Formula & Space group & Method & Remark & Result \\
\hline
AcMg2Pt & Cmcm, orthorhombic & r2SCAN & - & D(E_F) with spin-orbit interaction 0.47 per eV per atom \\
Bi3InTe4 & I4/mmm & r2SCAN+rVV10 & - & Bi 6s projected DOS at the Fermi level (states/eV per Bi atom) 0.013; Bi 6p projected DOS at the Fermi level (states/eV per Bi atom) 0.85; In 5s projected DOS at the Fermi level (states/eV per In atom) 0.099; In 5p projected DOS at the Fermi level (states/eV per In atom) 0.14; Te 5s projected DOS at the Fermi level (states/eV per Te atom) 0.059; Te 5p projected DOS at the Fermi level (states/eV per Te atom) 0.19 \\
Pa6BCl15 & Im-3m, cubic & r2SCAN+rVV10 & - & average QTAIM charge of Pa 2.03 e; average QTAIM charge of B -2.06 e; average QTAIM charge of Cl -0.67 e \\
Cs2B4O5(OH)4·H2O & P-1 & r2SCAN & - & energy above the ground-state hull 0.0 meV atom⁻¹; cohesive energy (E_coh) 5.07 eV atom⁻¹; theoretical density 3.05 g/cm³ \\
Cs2PtI2Br4 & I4/mmm, tetragonal & r2SCAN+rVV10 & - & valence-band separation E_v1 − E_v2 0.00 eV \\
C10H8O3 & P-1, triclinic & r2SCAN+rVV10 shifted to the HSE06 gap & - & refractive index in the long-wavelength limit 1.82; ε_∞ 3.33; real refractive index (589 nm) 1.88; double refraction at long wavelengths 0.483; refractive-index anisotropy at 589 nm 0.558; Abbe's number 17 \\
K2CrOF5 & Cmcm, orthorhombic & r2SCAN+U & - & elastic constant C11 31.4 GPa; elastic constant C12 15.4 GPa; elastic constant C13 17.1 GPa; elastic constant C22 32.6 GPa; elastic constant C23 19.9 GPa; elastic constant C33 40.5 GPa \\
HfPd6In5 & Cmmm, orthorhombic & r2SCAN & - & average QTAIM charge of Hf 1.78 e; average QTAIM charge of Pd -0.75 e; average QTAIM charge of In 0.54 e \\
MgRuGa2 & P21/c, monoclinic & r2SCAN & - & Ru 4d projected DOS at the Fermi level (states/eV per Ru atom) 0.47; Ga 4s projected DOS at the Fermi level (states/eV per Ga atom) 0.024; Ga 4p projected DOS at the Fermi level (states/eV per Ga atom) 0.22 \\
double perovskite Sr2ScReO6 & - & r2SCAN & - & distance between the nearest rhenium and oxygen atoms 1.93 Å; distance between the nearest scandium and oxygen atoms 2.06 Å; distance between the nearest strontium and oxygen atoms 2.57 Å \\
C8H9BrN2O & P21 & HSE06 & - & calculated smallest direct gap 4.99 eV; calculated E_g^SOC 4.66 eV \\
La6RuTe5 & C2/m, monoclinic & r2SCAN+rVV10 & metallic, and in good metals electrons carry most of the heat & K/μ 1.73; speed of longitudinal sound waves 3.68 km s⁻¹; S-wave velocity V_S 2.10 km s⁻¹; average sound velocity 2.33 km s⁻¹; Debye characteristic temperature 216 K; amorphous limit of the lattice thermal conductivity 0.42 W/m-K \\
C10H8CuN10 & P21/c & r2SCAN+rVV10 & - & effective mass of electrons in the layer plane 17 m₀; electron DOS effective mass 12 m₀; CB effective density of states at 300 K 1e+21 cm^-3; energy difference from the first conduction band to the next with the same spin 0.00 eV; opposite-spin CB edge relative to the overall CB minimum 2.93 eV; effective mass of holes 6.8 m₀ \\
Y2Ni6Ga & C2/m, monoclinic & r2SCAN & - & calculated bandgap 0.00 eV \\
Zr2MoGa2 & P4/mbm, tetragonal & r2SCAN & - & 4p-projected electron count per Ga site in the occupied bands 2.4; gallium 4p band centre (filled states only, Fermi level at zero) -2.14 eV \\
CuCd2(PO4)2 & P-1, triclinic & r2SCAN & - & elastic constant C24 -1.1 GPa; elastic constant C25 9.9 GPa; elastic constant C26 -10.3 GPa; elastic constant C34 3.8 GPa; elastic constant C35 16.7 GPa; elastic constant C36 -7.8 GPa \\
Sr6Pd2PtN & P21/c & r2SCAN & - & Sr 4d projected DOS at the Fermi level (states/eV per Sr atom) 0.59; Pd 4d projected DOS at the Fermi level (states/eV per Pd atom) 0.085; Pt 5d projected DOS at the Fermi level (states/eV per Pt atom) 0.069; N 2p projected DOS at the Fermi level (states/eV per N atom) 0.40 \\
Rh5Sn2Ge & Pbam, orthorhombic & r2SCAN & - & electronic DOS at the Fermi energy 0.83 per eV per atom \\
Pb2LaUS6 & R3 & r2SCAN+rVV10 & - & magnitude of the U spin magnetic moment with spin-orbit coupling 1.08 Bohr magnetons \\
lithium potassium sulfate (KLiSO4) & Pna21, orthorhombic & r2SCAN & - & effective mass of holes in the a direction 8.1 m₀; hole effective mass along the c axis 12 m₀; hole mass along the b-axis 15 m₀ \\
Sc16O15 & R-3m, rhombohedral & r2SCAN & - & 450 nm reflectance 72 %; 550 nm reflectance 80 %; 633 nm reflectance 87 %; 650 nm reflectance 87 % \\
BiCuTeO6 & P2/c, monoclinic & r2SCAN & - & energy above the ground-state hull 175 meV atom⁻¹; cohesive energy (E_coh) 3.69 eV atom⁻¹; theoretical density 6.59 g/cm³; energy of formation including the spin-orbit interaction -0.794 eV atom⁻¹ \\
K3AmSb2O6 & P-3m1, trigonal & r2SCAN & - & electron effective mass 2.00 m₀ \\
CaTi4O8 & C2/m & r2SCAN+U & - & average volume per atom 13.3 Å^3/atom \\